InGaZnO4 in the amorphous phase, O atom (bonded to 2 In and 1 Ga; to 3 In and 1 Ga without the defect; 3.30 Å from the defect) at interstitial H (charge -1; as a hydroxyl; nearest metals Zn at 2.4 Å, Ga at 2.7 Å, In at 2.8 Å, In at 2.9 Å and Zn at 3.3 Å) | r²SCAN (remark: such values missed their lab check; a learned potential made the glass; metals trap two of the electrons, and in HSE06 such forms are almost never as stable as charge +1; includes a lasting rearrangement of the glass) | quadrupole coupling C_Q of ¹⁷O 4.14 MHz | field-gradient asymmetry η 0.29